Computed values

Compound & Space group & Theory & Formation energy [eV/atom] \\
\hline
Ca$_2$LiAsO & P4/mmm, no. 123 & r²SCAN & -2.00 \\